DFT results

| Compound | Case | Method | Remark | Instantaneous depth of the bombarding particle 0.8 fs into the trajectory [angstrom] | Instantaneous depth of the bombarding particle 5 fs into the trajectory [angstrom] | Instantaneous depth of the bombarding particle 9.2 fs into the trajectory [angstrom] | Instantaneous depth of the bombarding particle 13.5 fs into the trajectory [angstrom] | Instantaneous depth of the bombarding particle 18.1 fs into the trajectory [angstrom] | Instantaneous depth of the bombarding particle 20.3 fs into the trajectory [angstrom] |
|---|---|---|---|---|---|---|---|---|---|
| reconstructed bare β-Si₃N₄(0001) | one impact of a neutral 50 eV Ar atom, perpendicular impact on a slab at 0 K, lateral offsets of 1.78 Å from N lying 0.8 Å below the uppermost host atom and 0.46 Å from Si lying 1.9 Å below it, depth negative above that atom | r²SCAN molecular dynamics | one trajectory, not a mean | -2.12 | -1.47 | -0.82 | -0.17 | 0.47 | 0.71 |